Calculated properties

crystal, space group, case, theory, theoretical band gap [eV], expt.
LuAsO3, R-3c, -, HSE06@PBE, 1.1, -
β-silicon carbide, -, under 2 GPa pressure, GFN1-xTB (tight binding), 1.9, "SiC (3C, F-43m) at ambient pressure: band gap 2.36 eV (approximate)"
cesium hexachloroplumbate(IV), "Fm3̄m, no. 225", cell parameters taken from Cs₂PtCl₆, HSE06@PBE, 2.4, -
rocksalt cesium fluoride, -, "(001) biaxial strain, ε = -1%", HSE06@PBE, 7.4, "unstrained CsF (Fm-3m): band gap 9.8 eV (single crystal, direct)"